r²SCAN+rVV10 predicts that AlCl₃ on a fluorinated monoclinic ZrO₂(001) slab with 7.5 F in bridging sites per nm² (molecular adsorption, coverage 0.93 nm⁻²) (remark: not checked against measurements) has an adsorption energy (against half a free Al2Cl6 molecule) of -1.59 eV.